HSE06 predicts that Si at the vanadium position in K3VO3S (P2_1/m) has a (0/-1) CTL above the VBM of 0.99 eV and a (0/-1) CTL below the CBM of 3.35 eV.